r2SCAN run on SrCo₅P₃ (Cmcm) finished: bulk modulus B = 166 GPa
r2SCAN run on MnNi₆Be₃Si₂ (P4/nmm) finished: bulk modulus B = 195 GPa
r2SCAN run on Nb₆WBi (P4/nmm) finished: bulk modulus B = 98 GPa
r2SCAN run on Li2MnN2 (P42/nmc) finished: bulk modulus B = 97 GPa
r2SCAN run on K₃SiTe₃ (C2/m) finished: bulk modulus B = 16 GPa
r2SCAN run on W₄Si (I4/m) finished: bulk modulus B = 292 GPa
r2SCAN run on Mn₃CSb (R3̄m) finished: bulk modulus B = 81 GPa
r2SCAN run on FeBe₃ (Pm3̄m) finished: bulk modulus B = 154 GPa